Crystal; Space group; System; Method; Remark; Result
N-doped amorphous Ga-Zn-O (one N_O, Ga:Zn = 1:1); -; -; DD-PBE0; "a learned potential made the glass; not checked against measurements, and a related check on crystals missed; a single hole may be bound too weakly"; "σ of ε(+1/0) over sites 0.43 eV; σ of ε(0/-1) over sites 0.28 eV; width (standard deviation) of the distribution over sites of VBM-referenced (+1/0) transition levels 0.37 eV; width (standard deviation) of the distribution over sites of VBM-referenced (0/-1) transition levels 0.31 eV"
ferroelectric orthorhombic HfO2; -; F_O-Si_Hf, charge +1, at a 3-fold site of O, C1 symmetry, local vibrational mode: the 3rd highest of 3, mostly of atoms other than the defect's Si and F; r²SCAN; -; "normalized kinetic energy distribution (KED) weight in the mode for a neighboring O atom 1.64 Å away from the defect's Si 0.39; normalized kinetic energy distribution (KED) weight in the mode for a neighboring O atom 1.62 Å away from the defect's Si 0.29; normalized kinetic energy distribution (KED) weight in the mode for a neighboring O atom 1.63 Å away from the defect's Si 0.18; normalized kinetic energy distribution (KED) weight in the mode for a neighboring O atom 1.71 Å away from the defect's Si 0.07; fraction of the mode's kinetic energy localized on the defect's Si atom 0.02"
Si(100)-(2×1), with one Cl on each dimer atom; -; one impact of a neutral 25 eV H atom, incident along the normal, aimed at a point 0.1 Å from the highest Si atom, on a line that passes 0.75 Å from Cl 1.9 Å above the top and 0.10 Å from Si at the top, slab at 0 K, at the moment of the greatest force on the projectile; RPBE on r2SCAN geometries; "not checked against measurements; one trajectory, not a mean"; potential energy with respect to the substrate at rest and the projectile at infinite separation 14.63 eV
CHC(ads) → CH(ads) + C(ads) on the mixed Al/Cu-terminated θ-CuAl2(101) surface; -; -; rev-vdW-DF2; "this method missed its lab check; the saddle has no imaginary mode on a rigid slab; the surface itself rearranges"; activation energy (E_a) relative to the adsorbed reactant state 1.20 eV
monoclinic ZrO2; -; Tc_Zr, charge 0, spin 3/2, about C1 symmetry, nucleus: O with 3 Zr at 2.08 to 2.16 Å, 2.77 Å from the atom with the most spin; HSE; -; "isotropic part of the ¹⁷O hyperfine tensor -5.99 MHz; ¹⁷O anisotropic HFCC A_aniso (A∥ = A_iso + 2A_aniso) -1.72 MHz; oxygen-17 quadrupole coupling constant (QCC) 1.70 MHz; EFG asymmetry (V_xx − V_yy)/V_zz 0.39; net spin within the atom's Voronoi cell 0.033 electrons; integrated s spin density inside the atomic PAW sphere 0.002 electrons"
hexagonal La2O3; P-3m1; Al on La's site next to F on O's site, charge 0, spin 1/2, on the O site with 6 La at a mean 2.73 Å, about C1 symmetry, nucleus: La with 7 O at 2.33 to 2.87 Å, 3.7 Å from the atom with the most spin; HSE; the cell is far too small for this state; "net spin within the atom's Voronoi cell 0.106 electrons; integrated s spin density inside the atomic PAW sphere 0.001 electrons; p contribution to the site's PAW-sphere spin magnetisation 0.004 electrons; d-orbital spin population in the atom's PAW sphere 0.045 electrons; N_f↑ − N_f↓ in the atom's PAW sphere 0.008 electrons"
the reaction AlH3(N(CH3)3)* → AlH2(N(CH3)3)* + H* on Al-terminated RuAl(100) precovered with 5.6 Cl per nm²; -; 1.07 nm² cell; RPBE//rev-vdW-DF2; "the search may have missed a lower arrangement of the layer; any barrier to entering the layer is left out"; TS energy vs. gas-phase reactant -1.35 eV
α-quartz SiO2; P3221; Al_Si-C_Si, global-minimum configuration found for each charge state; r²SCAN; not checked against measurements; "transition level ε(+/0) measured from the VBM 0.03 eV; pressure coefficient of ε(+1/0) − E_V 8 meV/GPa; pressure coefficient of the energy separation from the (+1/0) level up to the CBM 85 meV/GPa"
bare rhodium (111) substrate; -; "band of the up-and-down vibration of H bonded to three Rh (mixed with the in-plane vibration of H bonded to three Rh; 3 modes per cell) at the reacting site before the step SiH3* → SiH2* + H* (earlier: SiH4 dissociates at its bond to H), 1.0 nm² per periodic cell"; r2SCAN+rVV10; "such values missed their lab check in r2SCAN+rVV10; two H had left the Si atom beforehand, which the equation doesn't show"; "intensity-weighted band centre (harmonic) 1231 1/cm; harmonic frequency ω of the deuterated analog (D for H) 874 1/cm"
CHCNH on the mixed cobalt/silicon-terminated CoSi2 (110) surface; -; -; optB88-vdW//rev-vdW-DF2; the same calculation in rev-vdW-DF2 missed its lab check; E_form (ref. CH4(g), NH3(g), H2(g)) 2.87 eV
HF- and H3O⁺-induced rupture of the Si-O linkage in the Si(CH2NH2)(OH)2-OSiH3 cluster (a model of a low-k film or a silane monolayer) in aqueous solution; -; 3 additional explicit water molecules, 1 M preassociated etchant, associative pathway; ωB97M-V/SMD//B3LYP-D4; this method missed its lab check; "overall free-energy barrier ΔG‡ (25 °C, largest climb from the reactants or any earlier minimum) 26.4 kJ/mol; per-bond log10 TST rate (rate in s⁻¹) for 1 M preassociated etchant at T = 25 °C 8.2"
4H-SiC; -; Be_Si-H_i, 4H polytype, charge 0, spin 1/2, on the quasi-cubic site of Si, about C1 symmetry, nucleus: C with 1 Be at 1.78 Å and 3 Si at 1.85 to 1.87 Å, 3.14 Å from the atom with the most spin; DD-PBE0 on HSE06 geometries; -; "isotropic ¹³C hyperfine coupling constant 9.68 MHz; axial component b of the carbon-13 hyperfine tensor (A∥ = a + 2b) 11.5 MHz; net spin within the atom's Voronoi cell 0.106 electrons"
wurtzite AlN; P63mc; Ag_Al, total spin moment of 3 μB in the +1 charge state and 2 μB in the 0 charge state; HISS; such values missed their lab check; "E_em^vert (e⁻ capture, initial q = +1) 4.65 eV; vertical photoionisation energy for electron release from charge state 0 5.73 eV; vertical emission energy for radiative hole capture at charge state 0 0.89 eV; optical ionization energy (vertical) for hole detrapping from charge +1 1.97 eV"
Si• dangling bond, back-bonded to C, C and O, near the SiO2/3C-SiC(001) interface; -; 0.8 Å into the 3C-SiC from interface 2, total charge 0, reaction: Si• + H2 → Si-H + H; LC-ωPBE; "one path at one site in one model; the same calculation in HSE06 missed its lab check"; "initial-state energy relative to the isolated neutral dangling bond and gas-phase H2 0.05 eV; E_TS relative to neutral DB + H2(g) 1.30 eV; E_FS − E(DB⁰) − E(H2, gas) 1.09 eV; E(separated products) − E(separated reactants) 1.06 eV"
B1 MgO; -; Cr hopping between interstitial positions, path: the lowest for long-range travel, charge +1; r²SCAN; not checked against measurements; "diffusion energy barrier 0.44 eV; ΔV_m (> 0 if the migration barrier rises under compression) 0.4 Å^3"
α-Ga2O3 (R-3c) with Ta on 1.56% of the Ga sites (6.5×10²⁰ cm⁻³); -; periodic array of neutral dopants, at the undoped r2SCAN lattice, site symmetry 1, no spin-orbit coupling; LAK on r2SCAN geometries; "the same calculation in HSE06 missed its lab check; another form is close in energy, and other methods may prefer it"; "Fermi energy E_F above the valence-band maximum (VBM) 4.730 eV; optical m* for n-type carriers 0.385 m_e; bare plasma energy 1.52 eV"
Al3Ru2; I4/mmm; Zr diffusion via vacancies, Zr substituting for Ru together with an Ru vacancy as the initial state, whose lowest-energy solute-vacancy complex places Zr on an Al site; r²SCAN; this method missed its lab check; activation energy of diffusion at a fixed vacancy concentration 2.79 eV
V_O with added N near the a-SiO2/a-InGaZnO4 interface; -; 5.6 Å from interface 1 on the amorphous SiO2 side; HISS; "one site in one model; a metastable level in HSE06; the passivant doesn't stay bonded at the defect; includes a wider rearrangement of the stack; an unsure charge correction; the same calculation in HSE06 missed its lab check"; defect level (+4/+3) above E_V of a-InGaZnO4 0.59 eV
bare Cu(110); -; reaction N2H4 → NH2* + NH2* (dissociative adsorption), 1.08 nm² cell; r2SCAN+rVV10; not checked against measurements; "E_ads before reaction (negative = bound) -1.50 eV; E_rxn (product vs. separated reactants) -3.30 eV"
the reaction Al(hfac)* → Al* + hfac* on Al/Cu-terminated η2-CuAl(001) (axes b < c < a); -; hfac: hexafluoroacetylacetonate; optB88-vdW//rev-vdW-DF2; "the same calculation in rev-vdW-DF2 missed its lab check; the barrier may be too low, as DFT didn't follow the whole path"; activation energy (E_a) relative to the adsorbed reactant state 1.42 eV
low-density a-InGaZnO4 (ρ = 5.53 g/cm³); -; "H atom (neighbours Ga at 1.66 Å (which has 3 O), Zn at 1.83 Å (3 O); nearest O at 2.65 and 2.75 Å) at an O vacancy holding one H (charge 0; as H on metal; the missing O was bonded to 1 In, 1 Ga and 1 Zn; nearest metals Ga at 1.7 Å, Zn at 2.2 Å, In at 2.6 Å, Zn at 3.1 Å and Zn at 3.5 Å)"; HSE06 on r2SCAN geometries; "a learned potential made the glass; this form is never the stable one in HSE06"; local s spin magnetization inside the PAW sphere 0.005 electrons
β-Si3N4; P63/m; S_N, N position 2c on the triad axis, defect charge -1, n_defect = 1 × 10²⁰ cm⁻³, carrier–phonon scattering omitted, orientation-averaged; PBEsol (partly with r2SCAN force constants) + T-matrix and Boltzmann transport; "the same calculation in r2SCAN missed its lab check on dopants that give free carriers; the defect's scattering is probably a little low; this method makes the pure crystal's conductivity far too high"; additional thermal resistivity at 300 K 5.9 m K/kW
clean wz-ZnO(10-10) surface; -; "Cl atom (in Cl3Si; bonded to Si, and to Zn of the surface; Cl-Si 2.17 Å, Cl-surface Zn 2.42 Å) of the adsorbed product of the step Si2Cl6 → SiCl3* + SiCl3* (SiCl3 = trichlorosilyl), adsorbed at an areal density of 0.75/nm²"; r2SCAN on r2SCAN+rVV10 geometries; the product may have lower forms; "ground-state Bader charge of Cl -0.70 e; q_Bader(Cl) with the core hole (hole charge included) -0.02 e; ΔN_Bader of the adsorbate (core-hole state minus ground state, overestimates charge transfer) 0.27"
gaseous NiF2; -; name: nickel difluoride; G0W0@ωB97X-D3(BJ)//ωB97X-D3(BJ); not checked against measurements; "E_B of occupied level 7 (numbered from the HOMO, degenerate levels grouped) 15.1 eV; E_B of occupied level 8 (numbered from the HOMO, degenerate levels grouped) 15.4 eV; E_B of occupied level 9 (numbered from the HOMO, degenerate levels grouped) 15.5 eV; E_B of occupied level 10 (numbered from the HOMO, degenerate levels grouped) 17.4 eV; E_B of occupied level 11 (numbered from the HOMO, degenerate levels grouped) 17.4 eV; E_B of occupied level 12 (numbered from the HOMO, degenerate levels grouped) 18.0 eV"
cubic Sc2O3; Ia-3; N_O-Zr_Sc, charge state -2, at the Sc site coordinated by 6 O at 2.08–2.16 Å; r²SCAN; -; "O Bader charge (one atom, 2.2 Å from the defect center) -1.38 e; O Bader charge (one atom, 2.3 Å from the defect center) -1.37 e; O Bader charge (one atom, 2.4 Å from the defect center) -1.38 e; Sc Bader charge (one atom, 2.4 Å from the defect center) 2.02 e; Sc Bader charge (one atom, 2.5 Å from the defect center) 2.02 e; Sc Bader charge (one atom, 2.6 Å from the defect center) 2.03 e"
O diffusion along the coincidence interface of Ru(0001) with Ti-terminated TiN(111); -; matched at 16:13 surface cells, rotated by 13.9°, TiN strained by 0.3% and 0.3%; r²SCAN; "this method missed its lab check; an idealized interface"; "activation enthalpy of diffusion in the [2-1-10] direction, including any defect formation enthalpy 1.75 eV; activation enthalpy of diffusion in the [01-10] direction, including any defect formation enthalpy 1.75 eV; activation energy difference relative to bulk diffusion, along the easiest direction 0.61 eV; E_a,gb(min) − E_a,bulk + ΔE_seg -3.13 eV"
Mo3Si; Pm-3n; unsupported Ø 0.96 nm nanowire with [100] axial orientation, made, 24 atoms per unit cell, composition Mo18Si6; RPBE on rescaled r2SCAN geometries; -; "largest atomic moment, m_max 0.29 Bohr magnetons; min. on-site moment μ_min (negative if antiparallel to μ_max) -0.04 Bohr magnetons; net magnetic moment per 24-atom cell (sum of atomic moments) 1.42 Bohr magnetons"
gas-phase ligand-exchange reaction Zr(N(CH3)2)4 + BH3 → ZrH(N(CH3)2)3 + BH2N(CH3)2; -; -; ωB97M-V//ωB97X-D3(BJ); "not checked against measurements; a lower saddle may exist"; 298 K enthalpy of the transition structure for elementary step 2 of 2 on the singlet PES relative to infinitely separated reactants -86.5 kJ/mol
tetragonal (P42/nmc) phase of ZrO2 doped with Nd on 6.25% of cation sites, with 1.56% of the O sites vacant for charge compensation; -; lattice-matched to the polar phase's (001) plane under 0% biaxial strain, own minimum-energy orientation, cation disorder from a single Zr30Nd2O63 SQS; LDA; the same calculation in r2SCAN+rVV10 missed its lab check; film energy relative to the polar orthorhombic phase (Pca2_1) film -3.9 meV per formula unit
non-crystalline Ga-Zn oxide of metal composition Ga:Zn = 5:1; -; Ga atom (bonded to 5 O at 1.86 to 2.10 Å), quenched, defect-free, sample ID 4; HSE06 on r2SCAN geometries; "such values missed their lab check; a learned potential made the glass; the sign means little, as η is near 1"; ⁷¹Ga quadrupole coupling constant (C_Q) -8.6 MHz
single Pt atom adsorbed at a close-packed step of V(110); -; -; r2SCAN+rVV10; this method missed its lab check on barriers; "terrace hopping barrier, upper terrace 0.527 eV; E_a for hopping along the step foot 0.484 eV; descent saddle-point energy for the hop mechanism, relative to the upper-edge adsorption site 1.468 eV; ΔE_ES for the hopping mechanism, E_TS(descent) − E_TS(terrace) 1.151 eV; E_a for step descent by exchange (initial state at the upper step edge) 0.289 eV; Ehrlich–Schwöbel barrier via atomic exchange (saddle-point energy at the step minus that on the terrace) -0.029 eV"
Al4Sb3As; P-43m; B on As's site, an ordered alloy; HSE; "spin-orbit coupling matters here, and is left out; may be too deep"; "transition level ε(-/2-) measured from the VBM 0.46 eV; transition level ε(-/2-) measured down from the CBM 0.97 eV"